Calculated properties

surface reaction SiH3Cl* → SiH2Cl* + H* on CsCl-type RuSi (110), Ru/Si-terminated, carrying 14.4 Si per nm² beforehand, 0.97 nm² surface supercell; r²SCAN+rVV10//rev-vdW-DF2 (remark: not checked against measurements; the surface itself rearranges); reaction energy relative to isolated adsorbed species, without coadsorbate interactions -0.33 eV
reaction Cu(acac)2* → Cu(CH3C(O)CHC(CH2)O)(acac)* + H* on Al/Cu-terminated θ-CuAl2(101), acac: acetylacetonate; RPBE//rev-vdW-DF2 (remark: this method puts whole depositions too far uphill); reaction energy relative to isolated adsorbed species, without coadsorbate interactions 0.52 eV
CH3CC* → CH2CC* + H* on the Si-terminated Mo5Si3(110) surface; RPBE//rev-vdW-DF2 (remark: not checked against measurements); reaction energy relative to isolated adsorbed species, without coadsorbate interactions 0.53 eV
bond scission in adsorbed NiF2 yielding NiF* + F* on the Ni/Si termination of NiSi(010) (Miller indices for b < a < c); r²SCAN+rVV10//rev-vdW-DF2 (remark: this method puts whole depositions too far uphill); reaction energy relative to isolated adsorbed species, without coadsorbate interactions -1.71 eV
CH3I* → CH3* + I* step on the (001) face of Al/Cu-terminated η2-CuAl, indexed with b < c < a; r²SCAN+rVV10//rev-vdW-DF2 (remark: not checked against measurements); reaction energy relative to isolated adsorbed species, without coadsorbate interactions -2.04 eV
clean Si0.75Ge0.25(001)-(2×1) surface of a layer commensurate with the silicon lattice (−1.0% in-plane strain), reaction Bi (adatom) + Si (top layer) → Bi (top layer) + Si (adatom) (an adatom's exchange into the top layer), surface cell area 2.36 nm²; rev-vdW-DF2//r²SCAN+rVV10 (remark: not checked against measurements; one random arrangement of the alloy); energy of reaction -0.16 eV; ΔE to the best-site product found -0.26 eV
BH3(a) → BH2(a) + H(a) on the Ir(211) surface with a preadsorbed boron density of 3.7 atoms/nm², 1.09 nm² surface supercell; r²SCAN+rVV10//rev-vdW-DF2 (remark: not checked against measurements; a bond is so stretched that an adsorbate may be little more than its pieces; an adsorbed state may be short-lived); reaction energy relative to isolated adsorbed species, without coadsorbate interactions 0.34 eV
(001)-(2×1) surface of Ge, clean away from the reaction site, reaction Al(CH3)2* → AlCH3* + CH3* (decomposition of an adsorbed fragment; the group's CH3 moves to a surface Ge atom that is three or more bonds from its site, and its Al atom bonds to a surface Ge atom that is bonded to its site) at neighbouring atoms of two dimers in one row (Ge-Al(CH3)2 and Ge-CH3), surface cell area 2.56 nm²; r²SCAN+rVV10 (remark: not checked against measurements; the initial surface has a lower form; the surface rearranged as it relaxed); ΔE to the best-site product found -0.51 eV
loss of the CH3CH(CH2)CH3 ligand from Al(CH3CH(CH2)CH3)Cl2* to form AlCl2* and CH3CH(CH2)CH3* on the Al-terminated (10-11) surface of Ni2Al3; rev-vdW-DF2 (remark: this method puts whole depositions too far uphill); reaction energy relative to isolated adsorbed species, without coadsorbate interactions 0.27 eV
elementary step CH3CH2OH* → CH2CH2OH* + H* on Mo(110) precovered with 2.3 cyclopentadienyl groups per nm², 1.75 nm² surface supercell; optB88-vdW//rev-vdW-DF2 (remark: not checked against measurements); reaction energy relative to isolated adsorbed species, without coadsorbate interactions -0.23 eV
a-SiO2 with OH:Si = 1:6 (Si36O75H6 cell), reaction Si-OH + H2S → Si-SH + H2O of one molecule with one Si-OH bond, lowest identified by screening such bonds; r²SCAN on r²SCAN+rVV10 geometries (remark: the same calculation in r2SCAN+rVV10 missed its lab check on reaction energies; the glass is a bond-switching model); reaction energy (relative to the gas-phase molecule and pristine glass, by-product in the gas phase, negative if exothermic) 0.65 eV
hydrogenated amorphous silicon carbide (a-SiC:H, 42 at.% H, Si40C44H60 cell), reaction Si-C + CH3OH → Si-OCH3 + H-C of one molecule with one Si-C bond, at one 1.88 Å bond chosen for a low-lying TS, where the attacked Si has 4 C neighbors and the leaving C has 4 Si, at 85°, 119° and 137° to the bond; r²SCAN on r²SCAN+rVV10 geometries (remark: the same calculation in r2SCAN+rVV10 missed its lab check on reaction energies; the glass is a bond-switching model; other bonds change too; the attacked bond doesn't fully break); ΔE_rxn (vs. free molecule + empty glass, negative = favourable) 1.34 eV
β-Si3N4(0001) with 6.0 NH2 and 6.0 NH per nm², etch step (*N)2(*NH)SiF + HF(g) + NH3(g) → (*N)(*NH)SiF2 + *NH + NH3(g) (HF breaking the Si-N back bond (to *N), with NH3 as the proton's relay), 1.50 nm² cell; ωB97M-V//r²SCAN+rVV10 (remark: not checked against measurements); net reaction energy including product desorption, relative to the separated reactants 0.09 eV; ΔE (separated reactants → separated products, best site) -0.16 eV; energy of reaction from the isolated reactants to the adsorbed products, without desorption -0.14 eV
vitreous Zn2SiO4, reaction Zn-O + H2 → Zn-H + H-O of one molecule with one Zn-O bond, single typical site, bond length 2.07 Å, first shell of target Zn: 5 O, of leaving O: 1 Si and 3 Zn, angles to the bond at O: 96°, 117°, 121°; r²SCAN+rVV10 (remark: this method missed its lab check on reaction energies; a learned potential made the glass; other bonds change too; the search is unsure in glasses with a metal; reducing the cations instead may be far more favourable); ΔE_rxn (vs. free molecule + empty glass, negative = favourable) 1.49 eV
reaction SiH2I2* → SiH2I* + I* on Si-terminated Mo3Si(110) precovered with 3.7 N(CH3)2 per nm², 1.35 nm² surface supercell; rev-vdW-DF2 (remark: not checked against measurements; the layer rearranges into a higher form than its reference, and a lower one may exist; the search may have missed a lower arrangement of the layer); reaction energy relative to isolated adsorbed species, without coadsorbate interactions -0.56 eV
reaction Hf(N(CH3)2)Cp(NH)* + H* → HfCp(NH)* + HN(CH3)2* on Hf/N-terminated HfN(100); rev-vdW-DF2 (remark: this method puts whole depositions too far uphill); reaction energy relative to isolated adsorbed species, without coadsorbate interactions 1.23 eV
dissociation of adsorbed CO2 into adsorbed CO and O on O-precovered Rh(111) (9.9 O atoms per nm²), 1.01 nm² surface supercell; rev-vdW-DF2 (remark: not checked against measurements; the layer rearranges into a higher form than its reference, and a lower one may exist; the search may have missed a lower arrangement of the layer); reaction energy relative to isolated adsorbed species, without coadsorbate interactions 1.16 eV
non-crystalline SiO2 of normal mass density from a bond-switching simulation, reaction Si-O + H2 → Si-H + H-O of one molecule with one Si-O bond, breaking one 1.62 Å bond, chosen for its low saddle-point energy, between an attacked Si with 4 O ligands and a leaving O linking 2 Si at an angle of 122°; r²SCAN on r²SCAN+rVV10 geometries (remark: the same calculation in r2SCAN+rVV10 missed its lab check on reaction energies; the glass is a bond-switching model; the attacked bond doesn't fully break); ΔE_rxn (vs. free molecule + empty glass, negative = favourable) 1.12 eV
the reaction cyclo[C(CH3)(SiCl)CHCHCHCH]* → (MeCp)* + SiCl* on Si-terminated HfSi(210) (axes b < c < a); rev-vdW-DF2 (remark: not checked against measurements); reaction energy relative to isolated adsorbed species, without coadsorbate interactions -0.42 eV
vitreous ZnSnO3, reaction Zn-O + NH3 → Zn-NH2 + H-O of one molecule with one Zn-O bond, for cleavage of an individual 1.92 Å Zn–O bond chosen for a low-lying transition state, target Zn bearing 4 O, departing O shared by 2 Zn and 1 Sn at 123° and 125° to that bond; r²SCAN+rVV10 (remark: this method missed its lab check on reaction energies; a learned potential made the glass; other bonds change too; the search is unsure in glasses with a metal; the attacked bond doesn't fully break); ΔE_rxn (vs. free molecule + empty glass, negative = favourable) 0.73 eV
vitreous GeSe2, reaction Ge-Se + NH3 → Ge-NH2 + H-Se of one molecule with one Ge-Se bond, scission of a representative 2.35 Å bond, with 4 Se around the attacked germanium and 2 Ge subtending 107° at the leaving selenium; r²SCAN+rVV10 (remark: this method missed its lab check on reaction energies; a learned potential made the glass); ΔE_rxn (vs. free molecule + empty glass, negative = favourable) 0.76 eV
SiN:H (Si-rich, amorphous, H content 13 at.%, model Si52N56H16), reaction Si-N + HCl → Si-Cl + H-N of one molecule with one Si-N bond, lowest identified by screening such bonds; rev-vdW-DF2 on r²SCAN+rVV10 geometries (remark: the same calculation in r2SCAN+rVV10 missed its lab check on reaction energies; the glass is a bond-switching model); ΔE_rxn (vs. free molecule + empty glass, negative = favourable) -0.81 eV
reaction SiH4* → SiH3* + H* on Si-terminated tetragonal MoSi2(112) precovered with 1.8 C6H6 per nm², 1.65 nm² surface supercell; r²SCAN+rVV10//rev-vdW-DF2 (remark: not checked against measurements; an adsorbed state may be short-lived); reaction energy relative to isolated adsorbed species, without coadsorbate interactions -0.72 eV
HCHO(ads) → HCO(ads) + H(ads) on MeCp-covered Ru(0001) (1.9 MeCp/nm²), 1.59 nm² surface supercell; r²SCAN+rVV10//rev-vdW-DF2 (remark: not checked against measurements; an adsorbed state may be short-lived); reaction energy relative to isolated adsorbed species, without coadsorbate interactions -0.51 eV